Simulation summary

At the DFT-PBEsol level, AgZnGaS3 [Cm] (+2% equibiaxial strain in (001)) shows an electron effective mass of 0.14 m_e. According to DFT-HSE06, Ni3Ag [Pmm2] (remark: doubtful) has a mean atomic volume of 13.3 Å³ per atom. According to DFT-PBEsol, Ti3NbCN3 [Amm2] has a bulk modulus B of 299 GPa. At the PET-OMat-S (machine-learned potential) level, Li2CdSTe [P3m1] shows a mean atomic volume of 22.8 Å³ per atom. According to DFT-PBEsol, Li7Nb12S24 [P-1] has a frequency of the lowest Γ-point optical mode (negative values denote imaginary frequencies) of 41.15 1/cm. At the DFT-PBEsol level, Ga6AlAs6Sb [R3m] (-1.5% equibiaxial strain in (11-20)) shows a mean atomic volume of 23.1 Å³ per atom. According to DFT-HSE06, Ca4TeSF4 [Cmmm] ([010] axis strained uniaxially by -1.2%) has an absorption edge at α = 10 μm⁻¹ of 4.056 eV, a power reflection coefficient at 589 nm of 12.67 %, an index of refraction at 589 nm of 2.105, a k at 589 nm of 0.000, an index of refraction at 193 nm of 2.366 and a k at 193 nm of 1.667. At the DFT-HSE06 level, HfSeCl2 [R3m] shows a mean atomic volume of 20.2 Å³ per atom.